Relaxed structures from a DFT study of the aqueous cleavage of the Al-N bond of AlCl2(H2O)-NHAl(OH)2(H2O) (a cluster model of AlN) by HF; 3 further explicit waters

They can include metastable forms and fragments. Learned potentials proposed many of the starting structures.

The reactants' complex (2 Al, 2 Cl, 1 F, 14 H, 1 N and 7 O atoms, singlet), relaxed in B3LYP-D4 in a continuum of water:
27
pbc="F F F"
O 3.181 0.019 1.509
Al 1.635 -0.3 0.792
O 1.273 -1.946 0.329
O 1.365 0.639 -0.741
N 0.355 0.442 2.004
Al -1.464 -0.091 1.899
O -2.001 -0.17 0.223
Cl -2.678 1.386 2.91
Cl -1.622 -2.026 2.851
F -2.272 1.748 -1.122
O 0.457 -0.534 -2.867
O 0.091 2.876 -0.595
O -0.886 -2.172 -1.183
H 3.98 -0.299 1.067
H 1.485 -2.66 0.945
H 1.028 0.183 -1.587
H 0.919 1.554 -0.698
H 0.69 0.277 2.962
H 0.398 1.464 1.893
H -2.156 0.858 -0.508
H -0.142 -1.194 -2.44
H -0.124 0.062 -3.365
H -0.82 2.577 -0.832
H -0.082 -2.239 -0.592
H 0.332 3.538 -1.262
H -1.68 -0.931 -0.33
H -1.262 -3.061 -1.259

The products' complex (2 Al, 2 Cl, 1 F, 14 H, 1 N and 7 O atoms, singlet), relaxed in B3LYP-D4 in a continuum of water:
27
pbc="F F F"
O 2.404 0.192 0.956
Al 1.226 -1.026 1.282
O 1.668 -2.283 2.387
O 0.607 -1.683 -0.299
N -0.374 -0.268 2.071
Al 0.122 2.877 -0.337
O 1.529 2.069 -0.989
Cl 0.534 3.838 1.558
Cl -0.753 4.286 -1.726
F -1.029 1.638 -0.044
O 0.998 -0.188 -2.36
O -2.955 -0.121 -0.932
O -1.829 -2.518 -0.364
H -3.769 0.082 -0.446
H 2.468 -2.801 2.227
H 0.771 -1.128 -1.14
H -0.337 -2.066 -0.351
H -0.196 0.177 2.978
H 2.261 2.606 -1.325
H -1.112 -0.964 2.224
H -0.769 0.456 1.452
H 2.178 0.868 0.284
H -2.032 -3.135 -1.084
H 1.237 0.679 -1.934
H -2.306 0.545 -0.629
H 1.777 -0.45 -2.875
H -2.317 -1.68 -0.583

An intermediate (2 Al, 2 Cl, 1 F, 14 H, 1 N and 7 O atoms, singlet), relaxed in B3LYP-D4 in a continuum of water:
27
pbc="F F F"
O 1.869 -1.649 0.362
Al 0.759 -0.667 1.298
O 0.831 -0.703 3.031
O 1.137 1.075 0.928
N -0.974 -1.132 0.639
Al -1.974 -0.046 -0.599
O -1.076 -0.961 -2.116
Cl -3.885 -0.899 -1.298
Cl -2.961 1.13 1.188
F -1.388 1.43 -1.281
O 1.551 -0.976 -2.183
O 1.293 1.697 -1.581
O -0.436 2.857 1.96
H 2.798 -1.662 0.63
H 0.547 -1.5 3.498
H 1.27 1.347 -0.046
H 0.571 1.793 1.369
H -1.564 -1.264 1.468
H 1.778 -1.314 -1.269
H -1.381 -1.858 -2.324
H -0.88 -2.068 0.227
H -0.359 2.931 2.924
H -0.071 -0.979 -2.18
H 0.317 1.737 -1.668
H 1.523 0.819 -1.96
H 2.004 -1.545 -2.824
H -1.298 2.408 1.803

An intermediate (2 Al, 2 Cl, 1 F, 14 H, 1 N and 7 O atoms, singlet), relaxed in B3LYP-D4 in a continuum of water:
27
pbc="F F F"
O 1.709 -1.283 -0.071
Al 0.818 -0.762 1.394
O 1.192 -1.241 3.045
O 2.034 0.764 1.619
N -0.696 0.328 0.945
Al -1.38 0.527 -0.9
O -0.1 -0.685 -1.761
Cl -2.756 -1.458 -0.599
Cl -3.117 1.935 -0.28
F -0.266 1.86 -1.277
O -2.145 0.668 -2.755
O 2.219 2.224 -0.529
O -0.4 -2.361 1.164
H 2.549 -0.839 -0.252
H 0.703 -1.998 3.39
H 1.934 1.305 2.418
H 2.142 1.393 0.835
H -0.504 1.286 1.252
H -3.063 0.988 -2.782
H -0.482 -1.523 -2.068
H -1.496 0.04 1.518
H -1.176 -2.246 0.559
H 0.701 -0.945 -1.17
H 2.374 3.171 -0.399
H 1.287 2.147 -0.856
H -2.1 -0.096 -3.356
H 0.021 -3.2 0.915

The products' complex (2 Al, 2 Cl, 1 F, 14 H, 1 N and 7 O atoms, singlet), relaxed in B3LYP-D4 in a continuum of water:
27
pbc="F F F"
O 2.49 2.388 1.376
Al 1.038 1.462 0.972
O 0.656 -0.124 1.736
O -1.202 0.188 -1.791
N 0.023 2.525 2.399
Al -0.985 -1.698 -1.53
O -1.075 -1.429 0.382
Cl -3.266 -2.127 -1.438
Cl -0.866 -1.976 -3.832
F 0.79 -1.6 -1.365
O 2.027 0.461 -0.459
O -0.737 -3.658 -1.215
O -0.108 1.935 -0.332
H 0.079 -4.051 -1.568
H 0.31 -0.112 2.638
H -0.733 0.894 -1.184
H -1.109 0.48 -2.711
H -0.958 2.251 2.499
H -0.366 -0.905 0.917
H 0.025 3.531 2.201
H 0.448 2.42 3.325
H 3.291 2.238 0.859
H -1.947 -1.217 0.746
H 2.902 0.136 -0.195
H -1.468 -4.236 -1.49
H 1.55 -0.331 -0.839
H -0.812 2.555 -0.101

The reactants' complex (2 Al, 2 Cl, 1 F, 14 H, 1 N and 7 O atoms, singlet), relaxed in B3LYP-D4 in a continuum of water:
27
pbc="F F F"
O 3.448 -0.796 0.894
Al 1.934 -0.506 0.085
O 1.671 -1.605 -1.308
O -3.068 0.839 0.96
N 0.507 -0.904 1.262
Al -1.303 -0.099 1.13
O -1.427 -0.272 -0.778
Cl -1.396 0.48 3.382
Cl -2.371 -2.128 1.381
F -0.448 -2.421 -1.91
O -0.527 1.685 0.792
O 1.714 1.181 -0.434
O -0.135 1.355 -2.41
H 4.274 -0.602 0.432
H 2.263 -1.553 -2.073
H -3.61 0.888 1.765
H -3.653 0.529 0.248
H 0.367 -1.92 1.264
H 0.828 -0.699 2.215
H -1.007 0.411 -1.385
H -0.442 2.226 1.593
H 0.567 -2.057 -1.649
H 0.379 1.659 0.35
H -0.486 2.257 -2.459
H 2.461 1.792 -0.365
H -1.189 -1.15 -1.174
H 0.648 1.41 -1.807
